crystal  space group  system  functional  volume [Å3/atom]
Cl₂HK  I4/mcm, No. 140  -  SevenNet-0 (machine-learned potential)  24
MoNi₅  P-62m, No. 189  -  EAM (force field)  12
AlF₆Y  Fm-3m, No. 225  -  PBEsol  16
MoTa₃  Immm, No. 71  at 8 GPa  rSCAN  17